## rhombohedral Sc$_{3}$GaO$_{4}$ (space group #148)
r2SCAN meta-GGA results
magnetic moment: 0.0 μB/atom

## orthorhombic Cr$_{2}$TiGeSe$_{6}$ (space group #43)
r2SCAN meta-GGA results
volume: 22 Å³/atom

## tetragonal K$_{3}$Rh$_{2}$ (space group #129)
r2SCAN meta-GGA results
formation energy: 0.3 eV/atom

## cubic Ti$_{3}$Mn$_{3}$N (space group #227)
r2SCAN meta-GGA results
largest atomic moment: 2.67 μB
magnetisation: 0.14 T
size of the spin polarisation at Fermi level: 40 %
lead of parallel spins over the best other order: -41 meV per magnetic atom

## monoclinic SrNi$_{2}$O$_{4}$ (space group #11)
r²SCAN+U results
density: 5.31 g/cm³
energy above competing phases: 57 meV/atom

## monoclinic OsSb$_{2}$O$_{7}$ (space group #14)
r²SCAN+rVV10 results
formation energy: -1.4 eV/atom

## NaV4O8 (space group C2/m)
r²SCAN+U results
remark: the magnetic order is undecided
magnetic moment: 0.4 μB/atom

## triclinic AgGaSnO$_{2}$ (space group #1)
r²SCAN+rVV10 results
volume: 14 Å³/atom

## orthorhombic NdHfAl$_{2}$ (space group #57)
r2SCAN meta-GGA results
formation energy: -0.4 eV/atom

## orthorhombic-I ZrO2 (space group Pbca), (121) surface
r2SCAN meta-GGA results
surface energy: 1.3 J/m2
lab value: ZrO2 (amorphous): mean surface energy 0.5 J/m² (surface in air, drop solution calorimetry)

## orthorhombic SiF$_{4}$ (space group #60)
r2SCAN meta-GGA results
formation energy: -3.4 eV/atom

## tetragonal NiVTeS$_{3}$ (space group #99)
r²SCAN+rVV10 results
largest atomic moment: 1.72 μB
magnetisation: 0.09 T
size of the spin polarisation at Fermi level: 38 %
lead of parallel spins over the best other order: -132 meV per magnetic atom

## CaNi3Se4 (space group Cmcm)
r2SCAN meta-GGA results
density: 5.97 g/cm³
energy above competing phases: 59 meV/atom
cohesive energy: 4.05 eV/atom

## orthorhombic Lu$_{2}$MoN$_{4}$ (space group #62), spin-unpolarized
r2SCAN meta-GGA results
formation energy: -1.4 eV/atom

## RaBiO3 (space group I4/m)
r2SCAN meta-GGA results
magnetic moment: 0.0 μB/atom

## WNiSi (space group Pnma)
r2SCAN meta-GGA results
magnetic moment: 0.0 μB/atom

## trigonal FeSc$_{2}$TaS$_{6}$ (space group #162)
r²SCAN+rVV10 results
volume: 19 Å³/atom

## hexagonal NbMoZn$_{4}$ (space group #186)
r2SCAN meta-GGA results
calculated band gap: 0.0 eV

## cubic NbSn (space group #198)
r2SCAN meta-GGA results
calculated band gap: 0.0 eV

## monoclinic CrVTe$_{4}$ (space group #11)
r²SCAN+rVV10 results
formation energy: -0.4 eV/atom

## Rb2HfTeO6 (space group Fm-3m), (211) surface
r²SCAN+rVV10 results
surface energy: 1.4 J/m2

## tetragonal MgSn$_{2}$As$_{2}$ (space group #141)
r²SCAN+rVV10 results
remark: the crystal is unstable
energy given off on taking up O2: 10.72 eV per molecule

## LaZnSiSb (space group Cmcm)
r²SCAN+rVV10 results
density: 5.50 g/cm³
energy above competing phases: 217 meV/atom
cohesive energy: 3.94 eV/atom
states at Fermi level: 0.29 per eV per atom

## orthorhombic Sc$_{2}$VCr$_{2}$Ge$_{4}$ (space group #62), double counting: fixed, bands: pbesol, kelvin: 600
PBEsol+DMFT at 600 K with a fixed double counting, paramagnetic results
paramagnet's gap by DMFT: 0.0 eV
mass enhancement by DMFT: 2.04
electronic heat capacity coefficient γ by DMFT, per formula unit: 28.6 mJ/(mol K²)
paramagnet's largest lasting local moment along one axis by DMFT: 1.26 μB
largest instantaneous local moment along one axis by DMFT: 2.49 μB

## hexagonal Ge$_{2}$VN$_{4}$ (space group #194), j: 0.0, double counting: fixed, bands: pbesol, kelvin: 600
PBEsol+DMFT at 600 K with J = 0 eV and a fixed double counting, paramagnetic results
paramagnet's gap by DMFT: 0.0 eV
mass enhancement by DMFT: 1.42
electronic heat capacity coefficient γ by DMFT, per formula unit: 17.8 mJ/(mol K²)
paramagnet's largest lasting local moment along one axis by DMFT: 0.33 μB
largest instantaneous local moment along one axis by DMFT: 1.54 μB

## monoclinic AuIr$_{4}$Te$_{10}$ (space group #12), spin-unpolarized
r²SCAN+rVV10 results
formation energy: -0.3 eV/atom

## rhombohedral CaZnSiP$_{2}$Te (space group #160)
r2SCAN meta-GGA results
volume: 23 Å³/atom

## Ni4Bi2S (space group P4/mmm)
r²SCAN+rVV10 results
remark: the magnetic order is undecided
largest atomic moment: 0.37 μB
magnetisation: 0.00 T
size of the spin polarisation at Fermi level: 0.00 %
lead of parallel spins over the best other order: -2 meV per magnetic atom

## Cs4Zn3CrO8 (space group P-4)
HSE06 hybrid DFT results
calculated least direct gap: 2.39 eV
calculated band gap with spin-orbit coupling: 2.28 eV

## monoclinic B$_{4}$N$_{4}$Se$_{3}$ (space group #3)
HSE06 hybrid DFT results
calculated least direct gap: 2.68 eV

## monoclinic V$_{3}$O$_{7}$ (space group #15)
r2SCAN meta-GGA results
density: 3.79 g/cm³
energy above competing phases: 41 meV/atom
cohesive energy: 5.88 eV/atom

## In9B (space group P21/m)
r2SCAN meta-GGA results
density: 7.04 g/cm³
cohesive energy: 2.74 eV/atom
states at Fermi level: 0.39 per eV per atom